DFT results

compound & symmetry & functional & result \\
\hline
Fe$_3$Li$_3$Te$_2$O$_{12}$ & P1, no. 1 & r²SCAN & heat of formation -1.59 eV/atom \\
Fe$_8$YSi$_4$ & I4/mmm, no. 139 & r²SCAN & volume 12.8 A^3/atom \\
Cs5GdS4 & I-4 & PBE & net magnetic moment μ 0.70 μ_B/atom \\
Th$_2$FeLaO$_6$ & R$\bar{3}$m, no. 166 & r²SCAN+U & net magnetic moment μ 0.00 μ_B/atom \\